DFT results

formula & symmetry & method & hole effective mass mh* harmonically averaged over directions [m_e] & median photon energy of the optical transitions [eV] \\
\hline
Ca₃MgO₁₂ & C2 & DFT (PBEsol) & 2.263 & 9.700 \\